First-principles data

crystal; system; theory; remark; result
non-crystalline Hf33.33O66.67; sodium substituting for hafnium, arithmetic mean over sites; DFT-HSE06; "this method missed its lab check; a learned potential made the glass"; "vertical defect level above E_v, charge state -2 to -3 3.16 eV; E_C − E_t, vertical transition -2 → -3 2.46 eV"
glassy InGaZnO4; substitutional Pt impurity at the In site (Pt_In), site-averaged; DFT-HSE06; "this method missed its lab check; a learned potential made the glass; only 2 of 6 sites gave a value"; "vertical defect level above E_v, charge state -2 to -3 3.80 eV; E_C − E_t, vertical transition -2 → -3 -1.03 eV"
non-crystalline Al28.57Mg14.29O57.14; osmium substituting for magnesium, arithmetic mean over sites; DFT-HSE06; "this method missed its lab check; a learned potential made the glass"; "vertical defect level above E_v, charge state +1 to 0 4.66 eV; E_C − E_t, vertical transition +1 → 0 0.51 eV; vertical defect level above E_v, charge state 0 to +1 1.80 eV; E_C − E_t, vertical transition 0 → +1 3.38 eV; vertical defect level above E_v, charge state -1 to 0 2.81 eV; E_C − E_t, vertical transition -1 → 0 2.37 eV"
non-crystalline Si42.86N57.14; hydrogen substituting for nitrogen, arithmetic mean over sites; DFT-HSE06; "this method missed its lab check in oxides; a learned potential made the glass; only 2 of 6 sites gave a value"; "vertical defect level above E_v, charge state -1 to 0 2.57 eV; E_C − E_t, vertical transition -1 → 0 1.63 eV"
non-crystalline Sr20Ti20O60; carbon at an interstitial site, arithmetic mean over sites; DFT-HSE06; "this method missed its lab check; a learned potential made the glass; only 2 of 6 sites gave a value"; "vertical defect level above E_v, charge state +2 to +1 4.52 eV; E_C − E_t, vertical transition +2 → +1 0.20 eV; vertical defect level above E_v, charge state -3 to -2 1.88 eV; E_C − E_t, vertical transition -3 → -2 3.02 eV; vertical defect level above E_v, charge state -3 to -4 4.44 eV; E_C − E_t, vertical transition -3 → -4 0.46 eV"
non-crystalline Hf16.67Si16.67O66.67; tin substituting for silicon, arithmetic mean over sites; DFT-HSE06; "this method missed its lab check; a learned potential made the glass"; "vertical defect level above E_v, charge state +1 to 0 2.29 eV; E_C − E_t, vertical transition +1 → 0 3.65 eV; vertical defect level above E_v, charge state -1 to 0 1.74 eV; E_C − E_t, vertical transition -1 → 0 4.20 eV; vertical defect level above E_v, charge state -1 to -2 5.12 eV; E_C − E_t, vertical transition -1 → -2 0.82 eV"
non-crystalline La40O60; zinc substituting for lanthanum, arithmetic mean over sites; DFT-HSE06; "this method missed its lab check; a learned potential made the glass"; "vertical defect level above E_v, charge state 0 to -1 2.38 eV; E_C − E_t, vertical transition 0 → -1 2.38 eV"
non-crystalline Hf18.18Si18.18N18.18O45.45; boron substituting for silicon, arithmetic mean over sites; DFT-HSE06; "this method missed its lab check in oxides; a learned potential made the glass; only 2 of 6 sites gave a value"; "vertical defect level above E_v, charge state -1 to 0 0.01 eV; E_C − E_t, vertical transition -1 → 0 4.24 eV"